First-principles data

Compound; Space group; Theory; Result
Ti-Ta-Mo compound TiTa6Mo2; C2/m; DFT (r2SCAN); N(EF) with SOC 0.99 per eV per atom
cobalt hafnium fluoride (CoHfF6); C2/m; r2SCAN+U+rVV10; net magnetic moment μ 0.00 μB/atom
chalcopyrite AgGaS2; I-42d; DFT (r2SCAN); conduction-band effective mass 0.19 m0
rubidium copper scandium chloride (Rb2CuScCl6); Fm-3m; r2SCAN+rVV10 shifted to the HSE06 gap; "photon energy at which the direct absorption coefficient reaches 10 μm⁻¹ 4.42 eV; direct contribution to the absorption coefficient at 589 nm 0.00 per μm; ideal solar cell efficiency for a 0.5 μm thick absorber with direct absorption only 0.4 %"
magnesium vanadium oxide (MgV5O12); P1; r2SCAN+U; "ratio of bulk to shear moduli (K/G) 1.93; longitudinal wave velocity 6.01 km s⁻¹; transverse acoustic velocity 3.33 km s⁻¹; average sound velocity 3.70 km s⁻¹; θ_Debye 464 K; κ_min 1.2 W m-1 K-1"
SrNiSi2; R-3m; DFT (r2SCAN); "elastic stiffness constant C11 200 GPa; elastic stiffness constant C12 72.2 GPa; elastic stiffness constant C13 38.4 GPa; elastic stiffness constant C33 126 GPa; elastic stiffness constant C44 52.0 GPa; elastic stiffness constant C14 26.5 GPa"
Ca-Au-Ga compound Ca2AuGa7; P-4m2; DFT (r2SCAN); "L* value 82; CIELAB red-green coordinate a* -1; CIE b* -2; C*ab 2"
indium gallium sulfide (InGaS3); C2/m; r2SCAN+rVV10 shifted to the HSE06 gap; "long-wavelength refractive index 2.49; clamped-ion dielectric permittivity ε(∞) 6.20; n(589 nm) 2.69; zero-frequency electronic birefringence Δn(0) 0.199; optical birefringence at 589 nm 0.241; photon energy at which the direct absorption coefficient reaches 1 μm⁻¹ 2.46 eV"
thulium iridium boride (TmIr3B2); P6/mmm; DFT (r2SCAN); volume per atom 13.2 Å³ per atom
strontium nickel silicide (Sr3Ni4Si4); Immm; DFT (r2SCAN); "interband imaginary permittivity ε″ at 3 eV 6.7; interband imaginary permittivity ε″ at 5 eV 6.5"
strontium tantalum ruthenium arsenide (SrTaRuAs2); I-4m2; DFT (r2SCAN); "principal component of the electric field gradient at the arsenic site 8.68 ×10²¹ V/m²; EFG asymmetry (As) 0.29; As NQCC (absolute value) 65.2 MHz; frequency of the uppermost As NQR line 33.1 MHz"
Mg3Pd2Ag2; C2/m; DFT (r2SCAN); "plasma frequency 6.83 eV; r.m.s. Fermi speed 10.6 ×10⁵ m/s; resistivity–mean free path product (ρλ) 11.5 ×10⁻¹⁶ Ω m²; lowest free-carrier plasma energy 6.22 eV; maximum plasma energy ħω_p 7.47 eV; electrical resistivity times electron mean free path (ρ·λ) for transport along the best axis 9.71 ×10⁻¹⁶ Ω m²"